Within r2SCAN on r2SCAN+rVV10 geometries, a surface Ta atom (bonded to 5 N, and to O of the adsorbate; 0.1 Å below the adsorbate-free surface's top heavy atom; one of 4 alike) beside intact adsorbed RuO4 on bare, distorted (100) surface of cubic TaN (coverage 0.65 per nm²) (remark: the thin slab distorts; the surface is metastable, as it has a lower form; partly dissociated, with a bond stretched by over 18%; may be in another magnetic state; a bond of the surface opens) is found to have a Bader charge of Ta (ground state) of 2.25 e and a Bader charge of Ta (with the core hole, counting its charge) of 1.84 e.
Within DFT-r2SCAN, Ta migration by the vacancy mechanism in Ni3Si (Pm-3m) (on Ni's site, paired with a vacancy of Ni) is found to have a Bader charge of Ta (in the lowest state) of 1.28 e, a magnetic moment of Ta (in the lowest state) of 0 μB, a relaxation volume (in the lowest state) of 5.7 Å³, a shortest Ta-Ni distance (in the lowest state) of 2.42 Å and a shortest Ta-Si distance (in the lowest state) of 2.57 Å.
Within r2SCAN on r2SCAN+rVV10 geometries, a surface Ta atom (bonded to H and 10 Ta, and to C of the adsorbate; level with the adsorbate-free surface's top heavy atom; one of 3 alike) beside the adsorbed product of the step AlMe2* → AlMe* + Me* (earlier: AlMe3 monomer dissociates at its bond to Me) on pristine Ta(110) (coverage 0.81 per nm²) (remark: the product may have lower forms) is found to have a Bader charge of Ta (ground state) of 0.13 e and a Bader charge of Ta (with the core hole, counting its charge) of -0.57 e.
Within DFT-r2SCAN, vacancy-assisted Ta migration in hexagonal NbN (P-6m2) (on Nb's site, paired with a vacancy of Nb) is found to have a Bader charge of Ta (in the lowest state) of 1.79 e, a magnetic moment of Ta (in the lowest state) of 0 μB, a relaxation volume (in the lowest state) of -4.9 Å³ and a shortest Ta-N distance (in the lowest state) of 2.14 Å.
Within r2SCAN on r2SCAN+rVV10 geometries, a Ta atom (bonded to 5 Cl, and to F of the surface) of intact adsorbed TaCl5 on (0001) surface of β-Si3N4 with 6.0 F/nm² and 6.0 NH/nm² (coverage 0.67 per nm²) (remark: less sure, as electrons probably drifted into a level that the hole pulls down) is found to have a Bader charge of Ta (with the core hole, counting its charge) of 2.24 e and an adsorbate's gain of Bader electrons with the core hole (which overstates the charge transfer) of 0.15.